First-principles data

[DFT-PBEsol] Lu₂BiAsO₈ (space group No. 5): lowest optical phonon at the zone centre (negative if imaginary) = 71.87 cm⁻¹, mean electronic relative permittivity = 5.340, long-wavelength refractive index (mean over directions) = 2.311
[DFT-PBEsol] KLiTe (space group No. 129): lowest optical phonon at the zone centre (negative if imaginary) = 67.24 cm⁻¹
[PET-OMAD-S (machine-learned potential)] FeB (iron monoboride) (space group No. 187), +1.5% biaxial strain in the (11-20) plane: lowest optical phonon at the zone centre (negative if imaginary) = 507.2 cm⁻¹
[DFT-r2SCAN] CoSiN₂ (space group No. 194), on the lattice of CoCN2: lowest optical phonon at the zone centre (negative if imaginary) = -244.2 cm⁻¹
[DFT-r2SCAN] GeSi₁₀C (space group No. 156), +0.75% biaxial strain in the (11-20) plane: lowest optical phonon at the zone centre (negative if imaginary) = 69.99 cm⁻¹
[DFT-r2SCAN] Ti2V3C4 (space group C2/m), at 12 GPa: lowest optical phonon at the zone centre (negative if imaginary) = 236.0 cm⁻¹
[DFT-HSE06] Mn₂GaBi₃ (space group No. 115): lowest optical phonon at the zone centre (negative if imaginary) = 12.97 cm⁻¹
[DFT-PBEsol] K₂AcSbSe₄ (space group No. 10): lowest optical phonon at the zone centre (negative if imaginary) = -35.81 cm⁻¹, mean electronic relative permittivity = 7.162, long-wavelength refractive index (mean over directions) = 2.676
[DFT-HSE06] Au₂ZnSiTe₄ (space group No. 82): lowest optical phonon at the zone centre (negative if imaginary) = 21.77 cm⁻¹
[DFT-r2SCAN] MgCdSSe (space group No. 123): lowest optical phonon at the zone centre (negative if imaginary) = 71.52 cm⁻¹
[Tersoff (force field)] Si5C3 (space group R3m), -2% uniaxial strain along [0001]: lowest optical phonon at the zone centre (negative if imaginary) = 131.1 cm⁻¹
[optB88-vdW] Lu₃YO (space group No. 221), at 0.5 GPa: lowest optical phonon at the zone centre (negative if imaginary) = 99.77 cm⁻¹
[r2SCAN+rVV10] Ag2WS4 (space group I-42m), +2% uniaxial strain along [100]: lowest optical phonon at the zone centre (negative if imaginary) = 47.27 cm⁻¹
[DFT-PBEsol] InNbO₄ (indium niobate) (space group No. 18): lowest optical phonon at the zone centre (negative if imaginary) = 60.38 cm⁻¹, mean lattice thermal conductivity at 300 K = 2.156 W/(m K), mean lattice thermal conductivity at 300 K with a single isotope of each element = 2.157 W/(m K)
[DFT-HSE06] CdPdNiIn (space group F-43m): lowest optical phonon at the zone centre (negative if imaginary) = 110.5 cm⁻¹
[DFT-HSE06] La₅Ag (space group No. 123), +3% biaxial strain in the (110) plane: lowest optical phonon at the zone centre (negative if imaginary) = 38.05 cm⁻¹
[DFT-PBEsol] Ca2LuWO6 (space group C2/m), on the lattice of Sr2LuWO6: lowest optical phonon at the zone centre (negative if imaginary) = 81.23 cm⁻¹
[optB88-vdW] NiAs-type AlAs (space group P63/mmc), +2.4% biaxial strain in the (0001) plane, other dimensions held: lowest optical phonon at the zone centre (negative if imaginary) = 81.19 cm⁻¹
[DFT-PBEsol] TiRh₄Zn₂Ga (space group No. 123): lowest optical phonon at the zone centre (negative if imaginary) = 116.0 cm⁻¹, resistivity from phonons at 300 K (in the basal plane) = 8.424 μΩ cm, resistivity from phonons at 300 K (along c) = 6.992 μΩ cm, electron-phonon coupling constant λ = 0.093, electrons' mean free path at 300 K = 30.38 nm
[PET-MAD-S 1.6 (machine-learned potential)] Mg₂LaCuP₃ (space group No. 194): lowest optical phonon at the zone centre (negative if imaginary) = 24.71 cm⁻¹
[DFT-HSE06] Ca₂MnO₃ (space group No. 164): lowest optical phonon at the zone centre (negative if imaginary) = 110.1 cm⁻¹
[MACE-MPA-0 (machine-learned potential)] Cd₃Zn₂S₄Se (space group No. 160), -1.5% uniaxial strain along [11-20], other dimensions held: lowest optical phonon at the zone centre (negative if imaginary) = 22.75 cm⁻¹
[N12] Be₄Se₃O (space group No. 215), -1% uniaxial strain along [110]: lowest optical phonon at the zone centre (negative if imaginary) = 151.2 cm⁻¹, mean electronic relative permittivity = 5.899, long-wavelength refractive index (mean over directions) = 2.429
[HSE06+D3] BCl3 (space group P63/m), at 2 GPa: lowest optical phonon at the zone centre (negative if imaginary) = 50.53 cm⁻¹
[vdW-DF2] Li₃Sr₃P₂Sb (space group No. 189): lowest optical phonon at the zone centre (negative if imaginary) = 84.08 cm⁻¹
[DFT (LDA)] AlPbTe3 (space group P-31m): lowest optical phonon at the zone centre (negative if imaginary) = -35.02 cm⁻¹
[PET-OMat-S (machine-learned potential)] InAu₂Sb (space group No. 166), +2.4% uniaxial strain along [1-100]: lowest optical phonon at the zone centre (negative if imaginary) = 69.83 cm⁻¹
[DFT-PBEsol] AgHg₂ScSe₃S (space group No. 8): lowest optical phonon at the zone centre (negative if imaginary) = 19.38 cm⁻¹
[DFT-r2SCAN] IrCu₂Ga (space group No. 123) (remark: doubtful: differences from other cells or methods may come from unequal k-meshes, smearings or other settings): lowest optical phonon at the zone centre (negative if imaginary) = 133.6 cm⁻¹
[r2SCAN+D3(BJ)-ATM] Fr₂K₂OBr₂ (space group No. 139): lowest optical phonon at the zone centre (negative if imaginary) = 27.80 cm⁻¹, mean electronic relative permittivity = 2.920, long-wavelength refractive index (mean over directions) = 1.709
[MACE-MPA-0 (machine-learned potential)] TiNiCo4 (space group F-43m): lowest optical phonon at the zone centre (negative if imaginary) = 75.51 cm⁻¹
[PET-OMat-S (machine-learned potential)] HfFe₅ (space group No. 216), +3.6% uniaxial strain along [110]: lowest optical phonon at the zone centre (negative if imaginary) = 127.7 cm⁻¹